Calculated properties

crystal, symmetry, functional, result
Cs2ZnCl3F2, Amm2, SevenNet-l3i5 (machine-learned potential), Hill shear modulus 5.90 GPa; E_VRH 15.05 GPa; highest zone-center phonon frequency of the computed cell 332.5 cm⁻¹; Poisson's ratio νH in the Hill approximation 0.275; vL (polycrystal) 2.379 km/s; vt (polycrystal) 1.325 km/s
Zr5NO2, C2/c, MACE-MPA-0 (machine-learned potential), Hill shear modulus 86.73 GPa; E_VRH 224.5 GPa; Poisson's ratio νH in the Hill approximation 0.294; vL (polycrystal) 6.593 km/s; vt (polycrystal) 3.561 km/s; Debye characteristic temperature from elastic data 477.3 K
Ti4N, Pm-3m, PET-MAD-S 1.6 (machine-learned potential), Hill shear modulus 63.97 GPa; E_VRH 168.9 GPa; C11 238.1 GPa; C12 116.5 GPa; C44 66.16 GPa; Poisson's ratio νH in the Hill approximation 0.321
Ti2VC2, C2/m, PET-OMAD-S (machine-learned potential), Hill shear modulus 108.0 GPa; E_VRH 272.8 GPa; Poisson's ratio νH in the Hill approximation 0.263; vL (polycrystal) 8.164 km/s; vt (polycrystal) 4.628 km/s; Debye characteristic temperature from elastic data 683.8 K
BaSr5ZrO8, Immm, DFT-PBEsol, Hill shear modulus 54.78 GPa; E_VRH 136.8 GPa; ΔE_mix vs. Fm-3m Sr6ZrO8 and Fm-3m Ba6ZrO8 11.78 meV per atom; Poisson's ratio νH in the Hill approximation 0.248; vL (polycrystal) 5.734 km/s; vt (polycrystal) 3.317 km/s
SnZn2Sb2, I4cm, PET-MAD-S 1.6 (machine-learned potential), Hill shear modulus 22.81 GPa; E_VRH 59.49 GPa; C11 86.68 GPa; C12 38.30 GPa; C13 32.48 GPa; C33 77.34 GPa
Nb4AlB, P4/mcc, MACE-MPA-0 (machine-learned potential), Hill shear modulus 81.07 GPa; E_VRH 214.1 GPa; C11 272.9 GPa; C12 140.4 GPa; C13 172.8 GPa; C33 275.8 GPa
Ca2TiPb3O10, P-1, MACE-MPA-0+D3(BJ) (machine-learned potential), Hill shear modulus 40.52 GPa; E_VRH 107.7 GPa; highest zone-center phonon frequency of the computed cell 633.3 cm⁻¹; ΔE_mix vs. P-1 CaTi2O5 and P-1 CaPb2O5 28.74 meV per atom; Poisson's ratio νH in the Hill approximation 0.329; vL (polycrystal) 4.844 km/s